| formula | space group | case | functional | Sn IS vs. CaSnO3 or SnO2 [mm/s] | QS(Sn) [mm/s] | V_zz(Sn) [×10²¹ V/m²] | EFG asymmetry parameter η at the Sn site |
|---|---|---|---|---|---|---|---|
| Zn2SnGeN4 | I-4 | Mössbauer signal from 119Sn nuclei | DFT (r2SCAN) | 0.98 | 0.29 | -3.51 | 0.00 |
| Mg6In5Sn intermetallic | Immm | Mössbauer signal from 119Sn nuclei | DFT (r2SCAN) | 2.35 | 0.66 | -7.95 | 0.03 |
| indium tin selenide In2SnSe | I-42d | Mössbauer signal from 119Sn nuclei | r²SCAN+rVV10 | 1.95 | 0.07 | -0.80 | 0.00 |
| Zr5GaSn3 intermetallic | P6_3/mcm | Mössbauer signal from 119Sn nuclei | DFT (r2SCAN) | 1.69 | 0.82 | -8.99 | 0.77 |
| SnNb3O6 | P63/mcm | 119Sn Mössbauer spectrum | DFT (r2SCAN) | 4.33 | 0.78 | -9.43 | 0.00 |
| Pd2SnSe3 | P-3m1 | 119Sn Mössbauer spectrum | DFT (r2SCAN) | 2.94 | 0.60 | -7.18 | 0.00 |
| lithium neptunium tin selenide Li2NpSnSe4 | P2/m | Mössbauer signal from 119Sn nuclei | DFT (r2SCAN) | 3.79 | -0.15 | 1.77 | 0.44 |
| MnSn(BO3)2 | R-3 | Mössbauer signal from 119Sn nuclei | DFT (r2SCAN) | 0.04 | 0.14 | -1.69 | 0.00 |
| LaNi2Sn intermetallic | Pnma | Mössbauer signal from 119Sn nuclei | DFT (r2SCAN) | 1.53 | -1.00 | 11.8 | 0.35 |
| HfVSn intermetallic | P4/nmm | Mössbauer signal from 119Sn nuclei | DFT (r2SCAN) | 1.60 | 0.10 | -1.26 | 0.00 |
| Y3RuIr2In2Sn | Amm2 | Mössbauer signal from 119Sn nuclei | DFT (r2SCAN) | 1.67 | -0.42 | 4.87 | 0.44 |
| BaAlSn intermetallic | Pnma | Mössbauer signal from 119Sn nuclei | DFT (r2SCAN) | 2.00 | -0.83 | 9.77 | 0.35 |
| MgGa14Sn intermetallic | Amm2 | Mössbauer signal from 119Sn nuclei | DFT (r2SCAN) | 2.27 | 0.23 | -2.78 | 0.03 |
| Be2SnSiAs4 | I-4 | Mössbauer signal from 119Sn nuclei | DFT (r2SCAN) | 1.78 | 0.04 | -0.54 | 0.00 |
| La2InSn intermetallic | Amm2 | Mössbauer signal from 119Sn nuclei | DFT (r2SCAN) | 1.88 | 0.86 | -9.90 | 0.55 |
| strontium palladium tin phosphide Sr2Pd6SnP | R-3m | Mössbauer signal from 119Sn nuclei | DFT (r2SCAN) | 1.55 | 1.97 | -23.8 | 0.00 |